Simulation summary

HfTiAu2 (C2/m), +1.2% uniaxial strain along [100] | PET-OMat-S (machine-learned potential) | energy relative to the unstrained cell: 0.989 meV/atom | uniaxial stress, positive in tension: 1.472 GPa
Ni₂AgCu₅ (C2/m, #12), +2% (010) biaxial strain | DFT (PBEsol) (remark: doubtful) | energy relative to the unstrained cell: 8.020 meV/atom
anti-rutile Ti₂N, +1.2% (110) biaxial strain | GFN1-xTB (tight binding) | energy relative to the unstrained cell: 2.221 meV/atom | mean in-plane stress, positive in tension: 2.221 GPa
ilmenite-type LiNbO₃, under uniaxial strain of +1.5% in the [1-100] direction | PET-OMat-S (machine-learned potential) | energy relative to the unstrained cell: 0.977 meV/atom | uniaxial stress, positive in tension: 1.802 GPa